DFT results

RbNa2PSe4 in P-42_1c was studied in r²SCAN+rVV10, where its magnitude of e²qQ/h at the Na site equals 2.38 MHz, its highest-frequency Na NQR line equals 1.20 MHz, its electric field gradient V_zz at P equals 0.197 ×10²¹ V/m², its EFG asymmetry (P) equals 0.00, its electric field gradient V_zz at Se equals 48.6 ×10²¹ V/m² and its EFG asymmetry (Se) equals 0.06.
MgZnSi in Pnma was studied in r2SCAN meta-GGA, where its mean Bader effective charge Q_B of Mg equals 1.61 e, its mean Bader effective charge Q_B of Zn equals -0.02 e and its mean Bader effective charge Q_B of Si equals -1.58 e.
Within r²SCAN+rVV10, Mg(IO3)Cl in Cmce is found to have a mean atomic volume of 15.2 Å3/atom.
In2SnS4 in Pnma was studied in r2SCAN meta-GGA, where its effective mass of electrons equals 0.42 mₑ.